Simulation summary

## Pd₈Al₂Sb (space group #12), (100) surface plane, 13.2 Å thick film
r2SCAN results
average nearest-neighbor distance: 2.529 angstrom
vertical distance between the film's topmost and bottommost nuclei: 11.71 angstrom
separation of the closest pair of atoms: 2.471 angstrom

## Sc₃RuAl₃Sn₂ (space group #189), (10-10) surface plane, 12.0 Å thick film
r2SCAN results
average nearest-neighbor distance: 2.677 angstrom
vertical distance between the film's topmost and bottommost nuclei: 10.40 angstrom
separation of the closest pair of atoms: 2.563 angstrom

## Sr₄PbS₅ (space group #139), (100) surface plane, 6.3 Å thick film
HSE06 results
average nearest-neighbor distance: 2.948 angstrom
vertical distance between the film's topmost and bottommost nuclei: 4.253 angstrom
separation of the closest pair of atoms: 2.910 angstrom

## Y₅Bi₄Te (space group #87), (100) surface plane, 9.8 Å thick film
r2SCAN results
average nearest-neighbor distance: 3.058 angstrom
vertical distance between the film's topmost and bottommost nuclei: 9.367 angstrom
separation of the closest pair of atoms: 2.977 angstrom

## LaPdBi₂, (101) slab, slab thickness of about 8 Å, indexed in the ordered cell, Bi atoms nearest the surface replaced with Pb
PBEsol results
average nearest-neighbor distance: 2.892 angstrom
distance between the outermost atomic planes: 8.011 angstrom
d_NN between a substituted site and the rest of the film: 2.740 angstrom

## Hf₆PtTe₂ (space group #189), (10-10) surface plane, 13.2 Å thick film
r2SCAN results
average nearest-neighbor distance: 2.817 angstrom
vertical distance between the film's topmost and bottommost nuclei: 11.44 angstrom
separation of the closest pair of atoms: 2.607 angstrom

## NbMo₂Pt (space group #40), (110) surface plane, 6.1 Å thick film
r2SCAN results
average nearest-neighbor distance: 2.542 angstrom
vertical distance between the film's topmost and bottommost nuclei: 4.654 angstrom
separation of the closest pair of atoms: 2.446 angstrom

## scheelite-type ScVO₄ (space group #88), (001) surface plane, 13.2 Å thick film
HSE06 results
average nearest-neighbor distance: 1.777 angstrom
vertical distance between the film's topmost and bottommost nuclei: 12.45 angstrom
separation of the closest pair of atoms: 1.675 angstrom

## Ce₂In, (11-20) slab, around 8 angstroms thick, outermost cerium swapped out for yttrium
PBEsol results
average nearest-neighbor distance: 3.018 angstrom
distance between the outermost atomic planes: 5.606 angstrom
d_NN between a substituted site and the rest of the film: 3.078 angstrom

## GdSi, (010) film, about 8 Å thick, with La for the outermost Gd
PBEsol results
average nearest-neighbor distance: 2.682 angstrom
distance between the outermost atomic planes: 6.194 angstrom
d_NN between a substituted site and the rest of the film: 3.030 angstrom

## CuSe2 (space group P63/mmc), (0001) surface, 9.7 Å film
r2SCAN results
average nearest-neighbor distance: 2.457 angstrom
vertical distance between the film's topmost and bottommost nuclei: 7.387 angstrom
separation of the closest pair of atoms: 2.374 angstrom

## Mn₂FeSn (space group #216), (110) surface plane, 8.4 Å thick film
r2SCAN results
average nearest-neighbor distance: 2.608 angstrom
vertical distance between the film's topmost and bottommost nuclei: 8.025 angstrom
separation of the closest pair of atoms: 2.571 angstrom

## L12 Fe₃Ga (space group #221), (311) surface plane, 4.3 Å thick film
r2SCAN results
average nearest-neighbor distance: 2.433 angstrom
vertical distance between the film's topmost and bottommost nuclei: 3.795 angstrom
separation of the closest pair of atoms: 2.380 angstrom

## B₃N₂As (space group #119), (100) surface plane, 4.2 Å thick film
r2SCAN results
average nearest-neighbor distance: 1.612 angstrom
vertical distance between the film's topmost and bottommost nuclei: 3.852 angstrom
separation of the closest pair of atoms: 1.476 angstrom

## Ca₂MgO₃ (space group #71), (010) surface plane, 11.6 Å thick film
HSE06 results
average nearest-neighbor distance: 2.232 angstrom
vertical distance between the film's topmost and bottommost nuclei: 9.396 angstrom
separation of the closest pair of atoms: 2.167 angstrom

## Ga₂Te₅ (space group #36), 2D form, 2 ML
HSE06+D3 results
average nearest-neighbor distance: 2.658 angstrom
distance between the outermost atomic planes: 10.92 angstrom
mean interlayer distance: 6.856 angstrom

## TiRu₃Al₂, (010) slab, ~13 Å thick ({110} of the parent cubic lattice), outermost Al replaced by Ge
PBEsol results
average nearest-neighbor distance: 2.580 angstrom
distance between the outermost atomic planes: 10.51 angstrom
d_NN between a substituted site and the rest of the film: 2.559 angstrom

## MgAg₂TiS₄ (space group #82), (100) surface plane, 14.1 Å thick film
HSE06 results
average nearest-neighbor distance: 2.332 angstrom
vertical distance between the film's topmost and bottommost nuclei: 14.48 angstrom
separation of the closest pair of atoms: 2.168 angstrom

## YZrGe, (100) slab, slab thickness of about 8 Å, indexed in the ordered cell, Y atoms nearest the surface replaced with Tb
PBEsol results
average nearest-neighbor distance: 2.845 angstrom
distance between the outermost atomic planes: 6.247 angstrom
d_NN between a substituted site and the rest of the film: 2.907 angstrom

## Fe₂Ir₅Ni₂ (space group #12), (100) surface plane, 10.5 Å thick film
r2SCAN results
remark: not the ground state
average nearest-neighbor distance: 2.562 angstrom
vertical distance between the film's topmost and bottommost nuclei: 9.690 angstrom
separation of the closest pair of atoms: 2.524 angstrom

## La₃MnGa₃Ge₂ (space group #189), (10-10) surface plane, 6.2 Å thick film
PBEsol results
remark: not the ground state
average nearest-neighbor distance: 2.719 angstrom
vertical distance between the film's topmost and bottommost nuclei: 4.949 angstrom
separation of the closest pair of atoms: 2.646 angstrom

## CaIr₂B₂, (010) slab, around 9 angstroms thick, outermost calcium swapped out for strontium
PBEsol results
average nearest-neighbor distance: 2.197 angstrom
distance between the outermost atomic planes: 7.758 angstrom
d_NN between a substituted site and the rest of the film: 3.046 angstrom

## scheelite SrWO4 (space group I41/a), (101) surface, 14.8 Å film
HSE06 results
average nearest-neighbor distance: 1.898 angstrom
vertical distance between the film's topmost and bottommost nuclei: 13.67 angstrom
separation of the closest pair of atoms: 1.752 angstrom

## Nb₂Se (space group #12), (100) surface plane, 20.8 Å thick film
r2SCAN results
average nearest-neighbor distance: 2.675 angstrom
vertical distance between the film's topmost and bottommost nuclei: 18.97 angstrom
separation of the closest pair of atoms: 2.626 angstrom